DFT results

[HSE06 (relaxed in HSE06) + transition-state theory with r²SCAN prefactors] interstitial hydrogen in amorphous InGaZnO4, 168-atom sample no. 4 (remark: a learned potential made the glass; the activation energy is too high, to judge by measurements; the highest saddle's energy is only estimated): activation energy of the defect's diffusivity (charge +1, 100 to 400 °C) = 1.46 eV, log10 of the diffusivity's Arrhenius prefactor in cm²/s (charge +1, 100 to 400 °C) = -0.2
[DD-PBE0 + transition-state theory with r²SCAN prefactors] O-vacancy defect in a-In-Ga-Zn-O of metal composition In:Ga:Zn = 1:3:2 (atomic), 168-atom sample no. 1 (remark: a learned potential made the glass; not checked against measurements; corrected for the glass's own relaxation): activation energy of the defect's diffusivity (charge +2, 100 to 400 °C) = 1.67 eV, log10 of the diffusivity's Arrhenius prefactor in cm²/s (charge +2, 100 to 400 °C) = -1.5
[r²SCAN + transition-state theory] H_i defect in amorphous In-Ga-Zn oxide, cation ratio In:Ga:Zn = 1:4:1, 174-atom sample no. 3 (remark: a learned potential made the glass; the activation energy is too high, to judge by measurements): activation energy of the defect's diffusivity (charge +1, 100 to 400 °C) = 1.33 eV, log10 of the diffusivity's Arrhenius prefactor in cm²/s (charge +1, 100 to 400 °C) = -1.7
[HSE06 (relaxed in HSE06) + transition-state theory with r²SCAN prefactors] H_i defect in amorphous In-Ga-Zn oxide, cation ratio In:Ga:Zn = 3:1:1, 168-atom sample no. 4 (remark: a learned potential made the glass; the activation energy is too high, to judge by measurements): activation energy of the defect's diffusivity (charge +1, 100 to 400 °C) = 1.08 eV, log10 of the diffusivity's Arrhenius prefactor in cm²/s (charge +1, 100 to 400 °C) = -2.2
[HSE06 + transition-state theory with r²SCAN prefactors] hydrogen interstitial (H_i) in amorphous In-Ga oxide with In:Ga = 1:1, 180-atom sample no. 7 (remark: a learned potential made the glass; the activation energy is too high, to judge by measurements): activation energy of the defect's diffusivity (charge +1, 100 to 400 °C) = 1.64 eV, log10 of the diffusivity's Arrhenius prefactor in cm²/s (charge +1, 100 to 400 °C) = -0.9
[DD-PBE0 + transition-state theory with r²SCAN prefactors] oxygen vacancy in amorphous In–Ga–O (In:Ga = 3:1), 180-atom sample no. 6 (remark: a learned potential made the glass; not checked against measurements; corrected for the glass's own relaxation): activation energy of the defect's diffusivity (charge +2, 100 to 400 °C) = 1.29 eV, log10 of the diffusivity's Arrhenius prefactor in cm²/s (charge +2, 100 to 400 °C) = -0.7
[r²SCAN + transition-state theory] interstitial H in amorphous In-Ga-Zn oxide (In:Ga:Zn = 2:1:2), 161-atom sample no. 2 (remark: a learned potential made the glass; the activation energy is too high, to judge by measurements): activation energy of the defect's diffusivity (charge +1, 100 to 400 °C) = 1.43 eV, log10 of the diffusivity's Arrhenius prefactor in cm²/s (charge +1, 100 to 400 °C) = -1.0
[HISS + transition-state theory with r²SCAN prefactors] an O vacancy in amorphous Ga-Zn oxide (Ga:Zn = 2:1), 168-atom sample no. 8 (remark: a learned potential made the glass; not checked against measurements; corrected for the glass's own relaxation): activation energy of the defect's diffusivity (charge +2, 100 to 400 °C) = 1.69 eV, log10 of the diffusivity's Arrhenius prefactor in cm²/s (charge +2, 100 to 400 °C) = -1.9
[HSE06 (relaxed in HSE06) + transition-state theory with r²SCAN prefactors] oxygen vacancy in amorphous In–Ga–O (In:Ga = 1:5), 180-atom sample no. 6 (remark: a learned potential made the glass; not checked against measurements; corrected for the glass's own relaxation): activation energy of the defect's diffusivity (charge +2, 100 to 400 °C) = 1.96 eV, log10 of the diffusivity's Arrhenius prefactor in cm²/s (charge +2, 100 to 400 °C) = -0.9
[HSE06 (relaxed in HSE06) + transition-state theory with r²SCAN prefactors] H_i defect in amorphous In-Ga-Zn oxide, cation ratio In:Ga:Zn = 1:1:4, 156-atom sample no. 3 (remark: a learned potential made the glass; the activation energy is too high, to judge by measurements): activation energy of the defect's diffusivity (charge +1, 100 to 400 °C) = 1.05 eV, log10 of the diffusivity's Arrhenius prefactor in cm²/s (charge +1, 100 to 400 °C) = -1.9
[HISS + transition-state theory with r²SCAN prefactors] interstitial H in amorphous Ga-Zn oxide (Ga:Zn = 1:5), 150-atom sample no. 3 (remark: a learned potential made the glass; the activation energy is too high, to judge by measurements): activation energy of the defect's diffusivity (charge +1, 100 to 400 °C) = 1.16 eV, log10 of the diffusivity's Arrhenius prefactor in cm²/s (charge +1, 100 to 400 °C) = -1.4
[HSE06 + transition-state theory with r²SCAN prefactors] hydrogen interstitial (H_i) in amorphous In-Zn oxide with In:Zn = 1:1, 162-atom sample no. 4 (remark: a learned potential made the glass; the activation energy is too high, to judge by measurements; corrected for the glass's own relaxation): activation energy of the defect's diffusivity (charge +1, 100 to 400 °C) = 1.40 eV, log10 of the diffusivity's Arrhenius prefactor in cm²/s (charge +1, 100 to 400 °C) = -1.8
[HSE06 + transition-state theory with r²SCAN prefactors] hydrogen interstitial (H_i) in amorphous In-Ga oxide with In:Ga = 1:2, 180-atom sample no. 6 (remark: a learned potential made the glass; the activation energy is too high, to judge by measurements): activation energy of the defect's diffusivity (charge +1, 100 to 400 °C) = 1.16 eV, log10 of the diffusivity's Arrhenius prefactor in cm²/s (charge +1, 100 to 400 °C) = -1.7
[HSE06 + transition-state theory with r²SCAN prefactors] H_i defect in amorphous In-Ga-Zn oxide, cation ratio In:Ga:Zn = 4:1:1, mean over samples (remark: a learned potential made the glass; the activation energy is too high, to judge by measurements): activation energy of the defect's diffusivity (charge +1, 100 to 400 °C) = 1.36 eV
[HISS + transition-state theory with r²SCAN prefactors] H_i defect in amorphous In-Ga-Zn oxide, cation ratio In:Ga:Zn = 2:1:1, mean over samples (remark: a learned potential made the glass; the activation energy is too high, to judge by measurements): activation energy of the defect's diffusivity (charge +1, 100 to 400 °C) = 1.37 eV
[HISS + transition-state theory with r²SCAN prefactors] O-vacancy defect in a-In-Ga-Zn-O of metal composition In:Ga:Zn = 3:2:1 (atomic), 174-atom sample no. 8 (remark: a learned potential made the glass; not checked against measurements): activation energy of the defect's diffusivity (charge +2, 100 to 400 °C) = 1.53 eV, log10 of the diffusivity's Arrhenius prefactor in cm²/s (charge +2, 100 to 400 °C) = -1.7
[HSE06 (relaxed in HSE06) + transition-state theory with r²SCAN prefactors] interstitial H in amorphous In-Zn oxide (In:Zn = 1:5), mean over samples (remark: a learned potential made the glass; the activation energy is too high, to judge by measurements): activation energy of the defect's diffusivity (charge +1, 100 to 400 °C) = 1.13 eV
[HSE06 (relaxed in HSE06) + transition-state theory with r²SCAN prefactors] oxygen vacancy in amorphous Ga–Zn–O (Ga:Zn = 1:2), 156-atom sample no. 1 (remark: a learned potential made the glass; not checked against measurements): activation energy of the defect's diffusivity (charge +2, 100 to 400 °C) = 1.45 eV, log10 of the diffusivity's Arrhenius prefactor in cm²/s (charge +2, 100 to 400 °C) = -1.4
[HSE06 (relaxed in HSE06) + transition-state theory with r²SCAN prefactors] H_i defect in amorphous In-Ga-Zn oxide, cation ratio In:Ga:Zn = 2:1:3, 162-atom sample no. 1 (remark: a learned potential made the glass; the activation energy is too high, to judge by measurements): activation energy of the defect's diffusivity (charge +1, 100 to 400 °C) = 1.36 eV, log10 of the diffusivity's Arrhenius prefactor in cm²/s (charge +1, 100 to 400 °C) = -1.6
[DD-PBE0 + transition-state theory with r²SCAN prefactors] H_i defect in amorphous In-Ga-Zn oxide, cation ratio In:Ga:Zn = 1:2:1, 171-atom sample no. 4 (remark: a learned potential made the glass; the activation energy is too high, to judge by measurements): activation energy of the defect's diffusivity (charge +1, 100 to 400 °C) = 1.37 eV, log10 of the diffusivity's Arrhenius prefactor in cm²/s (charge +1, 100 to 400 °C) = -1.6
[HSE06 (relaxed in HSE06) + transition-state theory with r²SCAN prefactors] H_i defect in amorphous In-Ga-Zn oxide, cation ratio In:Ga:Zn = 4:2:3, 168-atom sample no. 4 (remark: a learned potential made the glass; the activation energy is too high, to judge by measurements): activation energy of the defect's diffusivity (charge +1, 100 to 400 °C) = 1.64 eV, log10 of the diffusivity's Arrhenius prefactor in cm²/s (charge +1, 100 to 400 °C) = -0.4
[r²SCAN + transition-state theory] H_i defect in amorphous In-Ga-Zn oxide, cation ratio In:Ga:Zn = 2:2:1, 168-atom sample no. 2 (remark: a learned potential made the glass; the activation energy is too high, to judge by measurements): activation energy of the defect's diffusivity (charge +1, 100 to 400 °C) = 1.26 eV, log10 of the diffusivity's Arrhenius prefactor in cm²/s (charge +1, 100 to 400 °C) = -1.3